Simulation summary

PBEsol + Boltzmann transport with a constant mean free path run on A15 Mo3Si [Pm-3n], r2SCAN structure (remark: the same calculation in r2SCAN missed its lab check; the mean Hall coefficient's sign depends on the scattering that is assumed) finished: weak-field ordinary Hall coefficient at 295 K = -0.487 ×10⁻¹⁰ m³/C
RPBE + Boltzmann transport with electron-phonon scattering run on rock-salt TiC [Fm-3m] (remark: the same calculation in r2SCAN missed its lab check on Hall coefficients for a constant mean free path) finished: weak-field ordinary Hall coefficient at 295 K = 0.663 ×10⁻¹⁰ m³/C, μ_Hall (T = 295 K, e-ph scattering only) = 4.8 cm²/(V s)